Simulation summary

At the r2SCAN+U shifted to the HSE06 gap level, Ba2UVO6 (R-3m) shows a no(589 nm) of 2.22 and a refractive index along the c axis at 589 nm of 2.21. At the r2SCAN+rVV10 level, Ba2Eu2BiSbO (I4mm) shows a volume per atom of 32 Å³ per atom. According to r2SCAN meta-GGA, La4FeRu3As4O4 (P-4m2) has a heat of formation of -2.1 eV per atom. According to r2SCAN+rVV10, Na3AcBi2Se6 (C2/m) has a hole effective mass along the b axis of 0.70 m_e, a hole mass 7° off the bc-plane normal of 0.76 m_e and a mh* (7° from c) of 1.6 m_e.